Computed values

LDA gives half-Heusler TiRhSb an incompressibility of 167 GPa.
When BN (F-43m) is measured, the band gap is 6.4 eV (cubic). PW91 predicts that zinc-blende boron nitride has a computed band gap of 4.54 eV.